We ran r²SCAN+SOC on a (110)-oriented surface of RhPt4Al5 in No. 83 (19.1 Å film) and found that its DOS within ~0.2 eV of EF is 0.356 states/eV per atom.
When Nb5W4Al in P4/mmm is calculated with r²SCAN, the DOS within ~0.2 eV of EF is 0.453 states/eV per atom.
We ran DFT-LDA on a (100)-oriented surface of Au2Cu2Sn in No. 127 (6.9 Å film) (remark: doubtful) and found that its DOS within ~0.2 eV of EF is 0.376 states/eV per atom.
When SnAsTe3 in No. 160 is calculated with rVV10, the DOS within ~0.2 eV of EF is 0.560 states/eV per atom.
We ran GGA-PBEsol on the (110) surface of MnCoPtGa in F-43m (8.4 Å film) and found that its DOS within ~0.2 eV of EF is 0.620 states/eV per atom, its spin polarisation of the electronic states near the Fermi level is -9.39 % and its maximum local spin moment is 3.732 μ_B.
We ran r²SCAN+D3(BJ)-ATM on a (110)-oriented surface of CsCl-type CaPd in No. 221 (9.8 Å film) and found that its DOS within ~0.2 eV of EF is 0.385 states/eV per atom.
We ran r²SCAN+D3(BJ)-ATM+SOC on a (0001)-oriented surface of D024 TiPt3 (15.7 Å film) and found that its DOS within ~0.2 eV of EF is 0.489 states/eV per atom.
We ran HISS+SOC on a (100)-oriented surface of TaWMo in No. 107 (12.7 Å film) and found that its DOS within ~0.2 eV of EF is 0.540 states/eV per atom.